Computed values

| formula | symmetry | case | theory | remark | result |
|---|---|---|---|---|---|
| rutile (titanium dioxide) | - | substitutional Tc impurity at the Ti site, charge -1, spin 1, about D2h symmetry, nucleus: Ti with 6 O at 1.93 to 1.99 Å, 3.58 Å from the atom with the most spin, mean of 4 alike | PBEsol on HSE06 geometries | hardly checked against measurements for such a metal; much of the isotropic part may be the PAW potential's error; the orbital term is left out, and may be large | isotropic part of the ⁴⁷Ti hyperfine tensor -0.20 MHz |
| wurtzite AlN | P63mc | Mg on Al's site next to Ti on Al's site, charge +1, spin 1/2, about Cs symmetry, nucleus: Ti with 4 N at 1.88 to 1.93 Å, part of the defect, 4.99 Å from the atom with the most spin | r²SCAN on HSE06 geometries | transition-metal guests' couplings missed their lab check; in a test radical the isotropic part was over 25% off the all-electron value | isotropic part of the ⁴⁷Ti hyperfine tensor -0.72 MHz; dipolar hyperfine constant T for ⁴⁷Ti (A∥ = a_iso + 2T) -0.11 MHz |
| tetragonal strontium titanate | - | substitutional Pt impurity at the Ti site, charge +1, spin 1/2, about C1 symmetry, nucleus: Ti with 6 O at 1.84 to 2.07 Å, 3.98 Å from the atom with the most spin | HSE06 hybrid DFT | hardly checked against measurements for such a metal; some of the distortion may be the host's own | isotropic part of the ⁴⁷Ti hyperfine tensor 0.66 MHz; dipolar hyperfine constant T for ⁴⁷Ti (A∥ = a_iso + 2T) 0.03 MHz |